Simulation summary

Crystal & Space group & Case & Theory & Result \\
\hline
LiAgCl2 & Pmn2_1 & under +0.5% of biaxial strain in the (001) plane & HSE & calculated largest energy gap near the Fermi level 3.876 eV; calculated energy gap between occupied and unoccupied states 3.876 eV \\
indium monotelluride (InTe) & R3m & free-standing 2D crystal, 1 layer & PBE+D3(BJ) & EA 3.87 eV \\
NiCdSn2 & P-3m1 & (10-10) surface, 11.0 Å film & GGA-PBE & density of electronic states g(E) within roughly 0.2 eV on either side of the Fermi level 0.446 states/eV per atom \\
HfTi2TaSi8 & Pm & neutral Si vacancy (site 2 of 8), 24-atom cell & r²SCAN & mean radial displacement of the defect's first coordination shell (positive outward) -0.053 Å; greatest distance moved by any host atom 0.338 Å \\